Calculated properties

Compound & Case & Functional & Remark & Result \\
\hline
amorphous InGaZnO$_{4}$ surface model (OH coverage = 6.9 nm⁻²) & band of the bend of OH bonded to Ga and In (one mode per cell) at the reacting site after the step O-H* + O-SiH2(NHtBu)* → (O)2SiH2* + tBuNH2 (earlier: SiH2(NHtBu)2 binds at O-H and loses NHtBu as tBuNH2), simulation cell of 1.2 nm² & DFT (PBEsol) & not checked against measurements; one small patch, and a learned potential made the glass; the product may have lower forms; rough, from few k-points & IR intensity per cell summed over both in-plane directions 260 km/mol \\
α-cristobalite SiO2(101) with 4.9 single silanols per nm² & band of the umbrella of CH3 bonded to Si (3 modes per cell) at the reacting site before the step O-SiMe3* + InMe3 → O-InMe2* + SiMe4 (earlier: SiMe3(NMe2) binds at O-H and loses NMe2 as HNMe2), 1.6 nm² cell & rev-vdW-DF2 & not checked against measurements & out-of-plane IR intensity per cell 16 km/mol \\
bare Ir(111) surface & band of the skeletal bend at N bonded to two C and two Ir (mixed with the antisymmetric Ir-N stretch of N bonded to two C and two Ir; skeletal bend at Ir bonded to 9 Ir and N; the 2nd highest in wavenumber of 3 such; one mode per cell) at the reacting site before the step NMe2* + H* → HNMe2 (earlier: HNMe2 dissociates at a bond to H), simulation cell of 1.0 nm² & rev-vdW-DF2 & not checked against measurements & out-of-plane IR intensity per cell 0.0 km/mol \\
β-Si$_{3}$N$_{4}$(0001) with OH and NH coverages of 6.0 and 6.0 nm⁻² & band of the antisymmetric C-H stretch of CH3 bonded to Si (6 modes per cell) at the reacting site after the step O-H* + SiMe3(NMe2) → O-SiMe3* + HNMe2, simulation cell of 1.5 nm² & r²SCAN+rVV10 & not checked against measurements; the product may have lower forms & out-of-plane IR intensity per cell 16 km/mol \\